DFT results

an index that was given by hand gives MnIrSi (Pnma) (gap: HSE06, wavelength: 365, period: 100, width: 30, height: 150) (remark: with an index that was given by hand) a wire-grid PER at 365 nm of 31.7 dB, a wire-grid polarizer transmittance at 365 nm of 67 %, a film RI at 365 nm of 2.40 and an imaginary refractive index k of the film at 365 nm of 3.12.